Q: What does r²SCAN give for amorphous InGaZnO4 with an O vacancy, quenched at a rate of 270 K/ps (N = 168 atoms, sample 3) (remark: a learned potential made the glass; not checked against measurements; corrected for the glass's own relaxation)?
A: The long-range migration barrier from the deepest site (charge +2) is 1.35 eV.

Task: estimate the r²SCAN result for the complex formed by C on the O site and an interstitial H atom in quartz (silica) (P3221) (charge state -1).
Answer: Bader charge of O (mean over 2 atoms 3.2 Å from the defect's centre) -1.62 e, Bader charge of O (one atom 3.3 Å from the defect's centre) -1.62 e and Bader charge of Si (one atom 3.5 Å from the defect's centre) 3.23 e